Calculated properties

molybdenum diarsenide (MoAs2) [C2/m, #12] | r²SCAN+SOC | average DOS within approximately ±0.2 eV of the Fermi level: 0.325 states/eV per atom